{"formula": "NaSc2AgO4", "sg": "C2/m", "xc": "GGA-PBE", "⟨d_NN⟩ (Ag site, 2-fold coordination) [Å]": 2.315}
{"formula": "AgH4BiO4", "sg": "P2/m", "xc": "PBE+D3(BJ)", "⟨d_NN⟩ (Ag site, 2-fold coordination) [Å]": 2.495}